| formula | space group | system | method | remark | formation energy with Fermi level at valence band top (charge +1) [eV] |
|---|---|---|---|---|---|
| calcium scandate | Fd-3m | F_O, growth conditions giving the lowest defect formation energy | r²SCAN with HSE06 band edges | further charges may be stable | -4.05 |